Computed values

[PBE] paraelectric lithium niobate, (0001)-plane biaxial strain: +0.5%: strain energy per atom = 0.333 meV per atom, half-trace of the in-plane stress tensor (compression negative) = 1.318 GPa
[LDA] SnZrSr2O6 [I4/m], uniaxial strain ∥ [001]: +1.6%, transverse dimensions constant: strain energy per atom = 3.687 meV per atom, uniaxial stress σ (positive in tension) = 5.407 GPa